β-Si3N4 (0001) surface without adsorbates, Sn atom (bonded to 4 N, and to N of the surface) of intact adsorbed Sn(NMe2)4, adsorbate coverage of 0.67 per nm²
functional: r²SCAN ΔSCF on r²SCAN+rVV10 geometries
remark: not checked against measurements; the surface is metastable, as it has a lower form
initial-state part of the Sn 3d5/2 shift (relative to Sn bonded to 4 N in gaseous Sn(NMe2)4): 2.43 eV